Calculated properties

Li4TiS4 (lithium titanium sulfide) in #121 by DFT-PBEsol → heat of formation -1.33 eV/atom
Fe6AlGaSi4 (iron aluminum gallium silicide) in #191 by DFT (LDA) → magnetic moment 0.72 μB per atom
HfTi2PdNi3P4 in #6, +1% (001) biaxial strain by PET-MAD-S 1.6 (machine-learned potential) → E_strained − E_unstrained 2.364 meV atom⁻¹, average in-plane normal stress (+ tensile, − compressive) 2.632 GPa
CoCu8 in I4/mmm by DFT-PBEsol → mean atomic volume 11.2 Å3/atom
V6CrRu intermetallic in #65, under an applied pressure of 10 GPa by DFT-r2SCAN → lattice constant a 5.842 Å, lattice parameter b 8.291 Å, unit-cell edge length c 4.100 Å, volumetric mass density 7.671 g/cm³, average nearest-neighbor distance ⟨dNN⟩ 2.505 Å, d_min(Ru–first shell) 2.536 Å
NiReS4 (nickel rhenium sulfide) in #65 by MGGAC → near-Fermi-level density of states (DOS, window half-width ≈ 0.2 eV) 0.573 states/eV per atom
LiHTe in #26, +1.5% (100) biaxial strain by DFT-PBEsol → lattice constant a 6.675 Å, lattice parameter b 4.512 Å, unit-cell edge length c 9.018 Å, volumetric mass density 3.315 g/cm³, average nearest-neighbor distance ⟨dNN⟩ 2.058 Å, d_min(Li–first shell) 2.806 Å
MgMnSe2 in P-4m2, at 1.5 GPa by DFT-HSE06 → calculated bandgap energy 2.55 eV